compound; system; functional; remark; Gibbs energy of activation at 25 °C taken as the largest increase from the reactants or any preceding minimum [kJ/mol]
hydrolytic cleavage of the silicon–oxygen bond of the low-k organosilicate model compound Si(OSiH3)2(CH3)-OSiH3 by H3O⁺ in aqueous acid; 3 additional explicit water molecules, 1 M etchant, associative pathway, not the lowest path found; PBE0-D3(BJ)/SMD//B3LYP-D4; "this method missed its lab check; probably too high, as the hydronium must stay beside the bond"; 100.3